Computed values

Compound; Space group; System; Method; Remark; Result
VSi2; P6222; interstitial He, another low site, He next to 2 V and 2 Si, 1.50 Å from the nearest ideal Si site; r2SCAN+rVV10 on rescaled r2SCAN geometries; not checked against measurements; ZPE-uncorrected site energy measured from the r2SCAN-preferred helium site (coordination of 1 V and 2 Si) 0.06 eV
cubic Ni3Si; Pm-3m; interstitial P, another low site, P next to 8 Ni and 2 Si, host Ni displaced off the lattice sites, 1.01 Å from the nearest ideal Ni site; r2SCAN; "not checked against measurements; the small cell strains the interstitial, raising its energy"; ZPE-uncorrected site energy measured from the r2SCAN-preferred phosphorus site (coordination of 6 Ni and 2 Si) 0.06 eV